First-principles data

formula; space group; method; result; experimental value
GeP2S; Pmn21, #31; HSE06; calculated E_g^dir 1.04 eV; -
zinc-blende GaSb; F-43m, #216; r2SCAN; ε_inf 15.17; electronic permittivity = 14.44 (300 K, reflectance and oscillator fit)